Calculated properties

crystal; case; theory; remark; thermochemical threshold at 0 K [eV]
dissociative attachment process e + IrOI → O + IrI⁻ in the gas phase; -; B2GP-PLYP-D3(BJ)//ωB97X-D3(BJ); "not checked against measurements; a ground state's spin is unsure"; 3.14
gas-phase dissociative ionization e⁻ + BHEt2 → BEt2 + H⁺ + 2 e⁻; -; PBE0-D3(BJ)//ωB97X-D3(BJ); not checked against measurements; 17.85
gas-phase dissociative electron attachment e⁻ + Ru(C6H6)(cod) → Ru(C6H6)⁻ + cod; cod: 1,5-cyclooctadiene; r2SCAN-D4//ωB97X-D3(BJ); not checked against measurements; 3.19
gas-phase ion-pair formation e⁻ + Zr(NH2)(NMe2)2 → Zr(NMe2)2⁺ + NH2⁻ + e⁻; -; ωB97M-V//ωB97X-D3(BJ); not checked against measurements; 9.25
LaCl + O⁺ + 2e⁻ channel in the electron ionization of gas-phase LaOCl; -; PBE0-D3(BJ)//ωB97X-D3(BJ); "not checked against measurements; a ground state's spin is unsure"; 21.30
the gas-phase ion-pair formation e⁻ + AlCl2(OH) → AlCl(OH)⁺ + Cl⁻ + e⁻; -; B2GP-PLYP-D3(BJ)//ωB97X-D3(BJ); not checked against measurements; 8.98
the gas-phase dissociative electron attachment e⁻ + MoSF4 → MoSF3⁻ + F; -; ωB97M-V//ωB97X-D3(BJ); not checked against measurements; 1.59
gas-phase dissociative ionization e⁻ + c-C4H3F5 → C4H2F5⁺ (SMILES FC1[CH]C(F)(F)C1(F)F) (rearranged) + H + 2 e⁻; parent molecule: 1,1,2,2,3-pentafluorocyclobutane; B2GP-PLYP-D3(BJ)//ωB97X-D3(BJ); this method's mean absolute error is over its lab check's limit; 12.34